At the GFN1-xTB (tight binding) level, rhombohedral AlGa4PAs4 in R3m, No. 160 (-1% biaxial strain in the (0001) plane) shows an E(ε) − E(0) of 1.897 meV per atom and an average in-plane normal stress (+ tensile, − compressive) of -1.336 GPa.

At the mBJ level, orthorhombic magnesium metasilicate perovskite (+1.5% uniaxial strain along [100]) shows a harmonic average of the effective mass of holes over crystal directions of 1.706 m_0.

At the SCAN level, an isolated sheet of tungsten telluride (+1.5% uniaxial strain along a shortest lattice vector) shows an effective mass of electrons of 0.27 m_0.

At the SevenNet-0 (machine-learned potential) level, Cs2LiFeF6 in P-3m1 shows a VRH shear modulus G of 7.00 GPa, a Hill-averaged Young's modulus of 18.95 GPa, an elastic constant C11 of 36.04 GPa, an elastic constant C12 of 16.14 GPa, an elastic constant C13 of 7.73 GPa and an elastic constant C33 of 61.19 GPa.

According to PBE, 211 MAX phase AlNb2C (+0.75% biaxial strain in the (0001) plane) has a mean density of states in a window of roughly ±0.2 eV centred on E_F of 0.410 states/eV per atom, an E(ε) − E(0) of 1.560 meV per atom and an average in-plane normal stress (+ tensile, − compressive) of 2.269 GPa.

At the GLLB-SC level, h-BN in P63/mmc (at 1.5 GPa) shows an effective mass of electrons of 0.61 m_0.

According to LDA, Ga2SeS in P-6m2 (-2.4% biaxial strain in the (0001) plane) has a calculated direct band gap of 1.673 eV.

According to PBE, IrCo3 in Cmc21 (+1.6% biaxial strain in the (001) plane) has a net spin moment of 1.4 μB/atom.

According to PBE, trigonal Al3P2As in P3m1, No. 156 has a lattice parameter a of 3.945 Å, a lattice constant c of 9.667 Å, a ρ_calc of 2.776 g/cm^3, an average distance from each atom to its closest neighbor of 2.399 Å, a minimum first-shell coordination distance d_min of P of 2.385 Å and a d_max from P to its first coordination shell of 2.405 Å.

At the PBEsol level, trigonal InBNP in P3m1, No. 156 (remark: doubtful) shows an elastic constant C44 of 48.00 GPa, a Poisson's ratio (Voigt–Reuss–Hill average) of 0.267, a longitudinal wave speed c_L in a polycrystal of 6.763 km s⁻¹, an aggregate shear-wave velocity V_S of 3.813 km s⁻¹ and a Debye temperature from elastic wave velocities of 527.6 K.

According to PET-OMAD-S (machine-learned potential), monoclinic AlGa3N4 in Cm, No. 8 (-1.2% uniaxial strain along [001]) has a cell volume per atom of 11 Å^3/atom.

At the rSCAN level, zinc-blende GaN in F-43m shows a calculated bandgap energy of 2.2 eV. When it is measured, the band gap is 3.3 eV (zincblende, 0 K).

According to PBEsol, tetragonal TaK2SbO6 in P4/mmm, No. 123 has a cell volume per atom of 13 Å^3/atom.

According to PBE, orthorhombic GaIn3Te2Se2 in F222, No. 22 (+0.5% biaxial strain in the (100) plane) has a lattice parameter a of 7.017 Å, a lattice constant b of 11.71 Å, a lattice constant c of 11.82 Å, a ρ_calc of 5.657 g/cm^3, an average distance from each atom to its closest neighbor of 2.910 Å and a minimum first-shell coordination distance d_min of Te of 2.840 Å.

At the SevenNet-0+D3(BJ) (machine-learned potential) level, rhombohedral BiAuAsI in R3m, No. 160 shows a cell volume per atom of 33 Å^3/atom.

At the r2SCAN level, germanium-II shows a mean density of states in a window of roughly ±0.2 eV centred on E_F of 0.367 states/eV per atom and an average electron speed at the Fermi level of 13.97 10⁵ m/s.